First-principles data

crystal	space group	system	functional	result
Heusler InAg2Sc	-	(111) facet, outermost layer Ag, subsurface In and, on the other side, outermost layer Sc, subsurface Ag	DFT-r2SCAN	γ_avg 1.28 J/m²; isotropic part of the mean tensile surface stress 1.0 N/m
tetragonal Nb3P	P4_2/n	(110) facet, outermost layer Nb, subsurface Nb and Nb	DFT-r2SCAN	mean in-plane tensile surface stress 1.3 N/m